1. Sc9Sn3C2 (P-3m1, no. 164): r²SCAN N(EF) 0.69 per eV per atom
2. HoFeGe2 (P21/m): r²SCAN N(EF) 0.46 per eV per atom
3. NaBiGe2Cl8 (P-1, no. 2): r²SCAN+rVV10 effective mass of electrons 1.10 m_0
4. CsRbSe5 (Cm, no. 8): r²SCAN+rVV10 hole effective mass along the b axis 0.39 m_0, hole effective mass mh* at 9° from [001] 0.54 m_0, effective mass of holes at 9° to the bc-plane normal 1.7 m_0
5. RhPt2Zn (P4/mmm): r²SCAN N(EF) including spin-orbit coupling 0.63 per eV per atom, cohesive energy including spin-orbit coupling 4.55 eV/atom
6. Ba3SrAm2Ir2O12 (P-4, no. 81): r²SCAN N(EF) including spin-orbit coupling 0.34 per eV per atom
7. ZnGa3Sb4 (I-42m, no. 121): r²SCAN+rVV10 resistivity–mean free path product along the worst axis 27.5 ×10⁻¹⁶ Ω m²
8. Na17Al5O16 (Cm, no. 8): r²SCAN n-type DOS effective mass 0.44 m_0, NC (300 K) 7.2e+18 per cm³, energy separation between the two lowest conduction bands 0.57 eV, mh* 11 m_0, mh* (DOS) 14 m_0, NV (300 K) 1.3e+21 per cm³
9. Zr4Ni3Pd (Pmm2, no. 25): r²SCAN L* value 78, CIELAB red-green coordinate a* -1, CIE b* 3, CIE 1976 a,b chroma 3
10. La8Ag2Al (C2/m): r²SCAN number of 5d electrons per lanthanum atom in filled states 2.3, La 5d-band center vs. EF (occupied states) -1.12 eV, number of 4f electrons per lanthanum atom in filled states 0.1, La 4f-band center vs. EF (occupied states) -0.80 eV, number of 4d electrons per silver atom in filled states 9.7, Ag 4d-band center vs. EF (occupied states) -5.14 eV
11. TiCr2Ni9 (P4/mmm, no. 123): r²SCAN number of 3d electrons per titanium atom in filled states 3.0, Ti 3d-band center vs. EF (occupied states) -2.82 eV, number of 3d electrons per chromium atom in filled states 5.1, Cr 3d-band center vs. EF (occupied states) -2.36 eV, number of 3d electrons per nickel atom in filled states 8.8, Ni 3d-band center vs. EF (occupied states) -2.12 eV
12. Ba2Pd6ZnGe (C2/m, no. 12): r²SCAN shear modulus 27.9 GPa, Young modulus 74.7 GPa, Poisson ratio 0.34, ρ 8.04 g cm⁻³, inverse volume compressibility 75.4 GPa, AU 0.43
13. Mg9AgIn2 (P4/mmm, no. 123): r²SCAN L* value 93, CIELAB red-green coordinate a* 2, CIE b* 1, CIE 1976 a,b chroma 3
14. layered perovskite praseodymium titanate: r²SCAN n-type DOS effective mass 2.7 m_0, NC (300 K) 1.1e+20 per cm³, energy separation between the two lowest conduction bands 0.11 eV, mh* 3.7 m_0, mh* (DOS) 4.0 m_0, NV (300 K) 2e+20 per cm³
15. brackebuschite (Pb2MnV2O8(OH)): r²SCAN+U mean-field ordering temperature 108 K, paramagnetic Curie temperature θp 108 K, bandwidth of spin-wave excitations 28 meV
16. UICl2 (Cmcm, no. 63): HSE06 theoretical bandgap 2.24 eV